Calculated properties

amorphous mixed oxide of indium, gallium and zinc in the atomic proportions 1:4:1, H atom (neighbours Ga at 1.62 Å (which has 3 O), Zn at 1.76 Å (4 O); nearest O at 2.64 and 2.64 Å) at an O vacancy holding one H (charge +1; as H on metal; the missing O was bonded to 1 In, 2 Ga and 1 Zn; nearest metals Ga at 1.8 Å, Zn at 2.1 Å, Ga at 2.3 Å, In at 2.4 Å and Ga at 3.5 Å)
functional: r2SCAN meta-GGA
remark: such values missed their lab check, which had only other elements; a learned potential made the glass
nuclear quadrupole coupling constant C_Q of ²H: 0.075 MHz
quadrupolar asymmetry parameter ηQ: 0.28

amorphous oxide of In and Zn in the atomic ratio 1:2, H atom (of a hydroxyl; nearest O at 0.976 and 1.99 Å; its O has Zn at 2.07 Å (which has 4 O), Zn at 2.09 Å (4 O), Zn at 2.20 Å (4 O)) at interstitial H (charge -1; as a hydroxyl; nearest metals Zn at 2.5 Å, Zn at 2.6 Å, Zn at 2.6 Å, In at 2.7 Å and In at 2.7 Å)
functional: LAK on r²SCAN geometries
remark: such values missed their lab check, which had only other elements; a learned potential made the glass; it may ionize in a larger cell; metals trap two of the electrons, and in HSE06 such forms are almost never as stable as charge +1; includes a lasting rearrangement of the glass
nuclear quadrupole coupling constant C_Q of ²H: 0.266 MHz
quadrupolar asymmetry parameter ηQ: 0.02

a-InGaZnO4 (low density, 5.24 g/cc), H atom (neighbours Zn at 1.72 Å (which has 3 O), In at 1.84 Å (4 O); nearest O at 2.89 and 2.90 Å) at an O vacancy holding two H (charge 0; as two H on metals; the missing O was bonded to 1 In, 1 Ga and 1 Zn; nearest metals Ga at 1.7 Å, Zn at 2.0 Å, In at 2.6 Å, Zn at 3.0 Å and In at 3.6 Å)
functional: LAK on r²SCAN geometries
remark: such values missed their lab check, which had only other elements; a learned potential made the glass; includes a lasting rearrangement of the glass
nuclear quadrupole coupling constant C_Q of ²H: 0.066 MHz
quadrupolar asymmetry parameter ηQ: 0.29

amorphous oxide of Ga and Zn in the atomic ratio 1:1, H atom (neighbours Zn at 1.65 Å (which has 3 O), Ga at 1.78 Å (4 O); nearest O at 2.52 and 2.53 Å) at an O vacancy holding one H (charge +1; as H on metal; the missing O was bonded to 1 Ga and 2 Zn; nearest metals Zn at 2.0 Å, Ga at 2.1 Å, Zn at 2.3 Å, Ga at 2.9 Å and Ga at 3.2 Å)
functional: HSE06 on r²SCAN geometries
remark: such values missed their lab check, which had only other elements; a learned potential made the glass
nuclear quadrupole coupling constant C_Q of ²H: 0.066 MHz
quadrupolar asymmetry parameter ηQ: 0.33

amorphous form of Ga2O3, H atom (neighbours Ga at 1.54 Å (which has 3 O); nearest O at 2.48 and 2.61 Å) at interstitial H (charge -1; as H on metal; nearest metals Ga at 1.5 Å, Ga at 2.5 Å, Ga at 2.8 Å, Ga at 3.0 Å and Ga at 3.2 Å)
functional: r2SCAN meta-GGA
remark: such values missed their lab check, which had only other elements; a learned potential made the glass; usually not the lowest form at this charge; includes a lasting rearrangement of the glass
nuclear quadrupole coupling constant C_Q of ²H: 0.082 MHz
quadrupolar asymmetry parameter ηQ: 0.09

amorphous oxide of Ga and Zn in the atomic ratio 1:5, H atom (of a hydroxyl; nearest O at 0.968 and 2.20 Å; its O has Zn at 2.01 Å (which has 4 O), Zn at 2.03 Å (4 O), Zn at 2.07 Å (4 O)) at interstitial H (charge +1; as a hydroxyl; nearest metals Zn at 2.3 Å, Zn at 2.5 Å, Zn at 2.5 Å, Zn at 2.6 Å and Zn at 2.7 Å)
functional: r2SCAN meta-GGA
remark: such values missed their lab check, which had only other elements; a learned potential made the glass
nuclear quadrupole coupling constant C_Q of ²H: 0.292 MHz
quadrupolar asymmetry parameter ηQ: 0.02

amorphous In-Ga oxide (In:Ga = 1:5), H atom (neighbours Ga at 1.59 Å (which has 3 O), Ga at 1.96 Å (4 O); nearest O at 2.20 and 2.61 Å) at an O vacancy holding one H (charge +1; as H on metal; the missing O was bonded to 3 Ga; nearest metals Ga at 1.8 Å, Ga at 1.9 Å, Ga at 2.2 Å, Ga at 3.6 Å and Ga at 3.8 Å)
functional: HSE06 on r²SCAN geometries
remark: such values missed their lab check, which had only other elements; a learned potential made the glass
nuclear quadrupole coupling constant C_Q of ²H: 0.074 MHz
quadrupolar asymmetry parameter ηQ: 0.35

amorphous oxide of In and Ga in the atomic ratio 2:1, H atom (of a hydroxyl; nearest O at 0.977 and 1.98 Å; its O has Ga at 2.02 Å (which has 5 O), In at 2.14 Å (4 O), In at 2.48 Å (6 O)) at interstitial H (charge -1; as a hydroxyl; nearest metals Ga at 2.5 Å, In at 2.5 Å, In at 2.9 Å, In at 2.9 Å and Ga at 2.9 Å)
functional: LAK on r²SCAN geometries
remark: such values missed their lab check, which had only other elements; a learned potential made the glass; metals trap two of the electrons, and in HSE06 such forms are almost never as stable as charge +1; includes a lasting rearrangement of the glass
nuclear quadrupole coupling constant C_Q of ²H: 0.256 MHz
quadrupolar asymmetry parameter ηQ: 0.04